Simulation summary

Task: estimate the r2SCAN+rVV10 result for a wurtzite-phase Al0.86Sc0.14N(0001) layer between two aluminum (111) contacts held at the same potential (8 cation layers, chemically ordered alloy with zigzag chains of the minority cation, face-centered cubic Al strained to fit the film, sharp single-domain model, interface from which the polarization points away) (remark: not checked against measurements; an electrode reconstructed).
Answer: areal density of contacts between nitrogen in the film and aluminum in the electrode 11.5 per nm², minimum N(film)–Al(electrode) interatomic distance d_min 1.90 Å, mean interfacial bond length between film N and electrode Al 1.92 Å, 2D density of Al_film–Al_electrode contact pairs 1.6 per nm², min. Al–Al contact length, film to electrode 2.85 Å and d_avg for Al_film–Al_electrode contacts 2.85 Å